First-principles data

Task: estimate the PBEsol ΔSCF on HSE06 geometries result for a Si atom (bonded to 1 P at 2.30 Å and 3 Si at 2.36 to 2.41 Å; bonded to the added P; 2.1 Å into the Si from the interface) at a Si dangling bond (backed by three Si, a centre of the Pb family) with P in place of the Si (charge 0; 0.8 Å into the Si from the interface) in a stack of SiO2 on Si(001) (model 3) (remark: atoms' shifts narrowly missed their lab check; one small model of the interface; the frozen core made Si's shifts 12% too large in test molecules).
Answer: Si 2p binding energy shift with respect to the same atom without the defect 0.32 eV, Si 2p chemical shift due to initial-state effects, relative to the same atom in the defect-free system 0.33 eV and ΔEB^final(Si 2p), screening term only, vs. the same atom without the defect -0.01 eV